Computed values

With ωB97M-V/SMD//B3LYP-D4, we obtain for the second transition state in the aqueous cleavage of the Si-Si bond of Si(OH)3-Si(SiH3)(GeH3)2 (a cluster model of SiGe) by HF2⁻ (3 further explicit waters, etchant at 1 mol/L, associative path; at this point: Si-Si breaks) a Wiberg bond order between the central Si and the leaving Si of 0.46, a charge of the central Si in Knizia's intrinsic atomic orbital scheme of 1.79 e and an IAO partial charge of the leaving silicon atom of -0.37 e. Calculations on the band of the C-H stretch of CH3 bonded to N (the lower in wavenumber of 2 such; 3 modes per cell) at the reacting site after the step Hf(NMe2)4 → Hf(NMe2)3* + NMe2* on uncovered (111) face of iridium (lateral cell size 1.0 nm²) with r2SCAN+rVV10 (remark: such values missed their lab check in r2SCAN+rVV10; the product may have lower forms) yield an intensity-weighted mean harmonic frequency of 2882 cm-1, an anharmonic wavenumber estimated from a Morse potential of 2751 cm-1 and a harmonic frequency of the deuterated isotopologue (D replacing H) of 2079 cm-1. Calculations on a Ga atom (bonded to 4 O; 3.54 Å from the defect) at interstitial H (charge -1; as H on metal; nearest metals Zn at 1.7 Å, Zn at 1.7 Å, Ga at 2.6 Å, Ga at 3.0 Å and Zn at 3.4 Å) in amorphous Ga-Zn-O with Ga:Zn = 1:1 with r²SCAN (remark: not checked against measurements; a learned potential made the glass; the structure isn't a minimum in HSE06; usually not the lowest form at this charge; without the cell's charged background, about 0.2 eV higher per unit of positive charge; with the core hole its sign may differ) yield a Ga 1s XPS binding energy shift (initial-state approximation) referenced to the mean of all Ga sites in the defect-free film of 0.26 eV and an initial-state Ga 1s core-level shift (CLS) from the same atom's binding energy in the pristine structure of 0.05 eV. Calculations on a bromine-on-oxygen substitution (BrO) in Ga1 In1 O4 Zn1 (R3m, No. 160) (1 × 10²⁰ cm⁻³ defects of charge +1 on oxygen sites surrounded by 1 Ga and 3 Zn, ordered structural model, phonon scattering by carriers ignored, mean over crystal directions) with PBEsol (partly with r2SCAN force constants) + T-matrix and Boltzmann transport (remark: the same calculation in r2SCAN missed its lab check on dopants that give free carriers; the defect's scattering is probably a little low; the real, disordered material conducts heat much less well; probably a little high, from the phonon mesh) yield a lattice thermal conductivity reduction at room temperature of 23 % and a 300 K thermal resistivity rise due to defects of 13 m K/kW.